Simulation summary

gaseous MoOCl⁺, triplet, cation of: chlorooxomolybdenum by r²SCAN-D4//ωB97X-D3(BJ) (remark: the singlet is spin-contaminated, so the true gap is probably about twice this) => E_el(S = 0) − E_el(S = 1) 0.17 eV
AlMe2Cl adsorbed on a free monolayer of MoS2, with one top S in 16 missing, coverage 0.72 per nm², intact by RPA+rSE@PBEsol//r²SCAN+rVV10 (remark: not checked against measurements; counts from the monomer, though the vapour can be largely dimers) => adsorption energy, negative when adsorption is favourable -0.70 eV
Si₀.₅Ge₀.₅(100)-2×1 capped with one H per dimer atom, etch step (*Ge)2SiF2 + HF(g) → (*Ge)SiF3 + *GeH (HF breaking the Si-Ge back bond; once the site has reacted with 1 HF), at a site where one Si atom starts bonded to F at 1.60, F at 1.60, Ge at 2.37, Ge at 2.37 Å, 1.22 nm² cell by transition-state theory on ωB97M-V//r²SCAN+rVV10 (remark: r2SCAN+rVV10 missed its lab check on barriers; a lower path may exist; one random arrangement of the alloy) => log10 of the rate per vacant site in s⁻¹ for barrier crossing from the gas phase, 1 Torr and 25 °C -19.0, log10 of the rate per vacant site in s⁻¹ for barrier crossing from the gas phase, 1 Torr and 250 °C -9.6, log10 of the rate per vacant site in s⁻¹ for barrier crossing from the gas phase, 1 Torr and 600 °C -4.5, log10 of the rate coefficient in s⁻¹ for crossing the activation barrier from the adsorbed state, 25 °C -13.8, log10 of the rate coefficient in s⁻¹ for crossing the activation barrier from the adsorbed state, 250 °C -2.7
Si_Al in CoAl(110) (Al/Co-terminated, site depth 2.1 Å) by BEEF-vdW on rescaled rev-vdW-DF2 geometries (remark: the same calculation in rev-vdW-DF2 missed its lab check on pure metals) => reaction energy ΔE for host + Si(s) → Si-substituted host + Al(s) -0.24 eV, energy of the impurity at this site relative to the same kind of site 4.1 Å deep (negative means more stable here) -0.22 eV
isolated neutral Co–Br diatomic system, lowest electronic state found, classical scattering by the repulsive part of the potential, by centre-of-mass energy by scalar-relativistic PBE0 (remark: not checked against measurements) => transport cross section at 100 eV 3.68 Å², transport cross section at 300 eV 2.33 Å², transport cross section at 1000 eV 1.28 Å², transport cross section at 3000 eV 0.647 Å²
isolated neutral Ga–Cs diatomic system, lowest electronic state found, positive if the Cs end is positive by scalar-relativistic r²SCAN => dipole moment μ at an interatomic distance of 2.2 Å 6.68 D, dipole moment μ at an interatomic distance of 2.4 Å 7.00 D, dipole moment μ at an interatomic distance of 2.6 Å 7.47 D, dipole moment μ at an interatomic distance of 2.8 Å 8.06 D
dipolar dissociation (DD) channel e⁻ + IrCl₂Br₂ → Br⁻ + [IrCl₂Br]⁺ + e⁻ (gas phase) by B2GP-PLYP-D3(BJ)//ωB97X-D3(BJ) (remark: not checked against measurements; a ground state's spin is unsure) => thermodynamic threshold energy at 0 K 7.95 eV
N_O in the TaN(001)/m-HfO₂(001)/TaN(001) stack, 8.9 Å from the electrode's outer plane at interface 1, in the monoclinic HfO2, at a site bonded to 3 Hf, 7.5×10¹³ per cm² by HSE06 (remark: one site in one model) => formal charge state of the defect at the electrode's E_F -1 e, nearest-neighbour distance of the N atom (N–Hf) 1.99 angstrom
the aqueous cleavage of the Ga-As bond of Ga(OH)2(H2O)-AsH2 (a cluster model of GaAs) by water, 4 further explicit waters, in pure water, hydrolysis by ωB97M-V/SMD//B3LYP-D4 (remark: this method missed its lab check; the metal has fewer neighbors than in many solids, so may react far more easily than its film; the metal may hold too few waters; ωB97M-V's barriers on metals are below measured ones) => free energy of activation ΔG_act (25 °C, max. rise from reactants or any prior minimum) 81.2 kJ/mol, base-10 logarithm of the per-bond Eyring rate (s⁻¹) in neat water at 25 °C -1.4
bare Si(001)-2×1 surface, reaction BH3(g) → BH2* + H* (dissociative adsorption) at the two atoms of one dimer (bare Si and bare Si), 2.36 nm² cell by r²SCAN+rVV10 => bond distance of the new B-Si bond in the product state 1.94 angstrom, bond distance of the new H-Si bond in the product state 1.50 angstrom
H_i defect in amorphous In-Ga-Zn oxide, cation ratio In:Ga:Zn = 5:1:6, 162-atom sample no. 7 by r²SCAN (remark: a learned potential made the glass; the activation energy is too high, to judge by measurements) => minimax barrier for long-range diffusion starting at the lowest-energy site, charge state +1 1.15 eV
isolated P atom on suspended monolayer h-BN with one N monovacancy, the relaxed defect's two sides differ, and one is called the upper by r²SCAN+rVV10 (remark: only between two bound sites, not for getting free; leaving the opening costs more) => zero-point correction to the barrier to pass through the sheet from where it lands (from above) 0.01 eV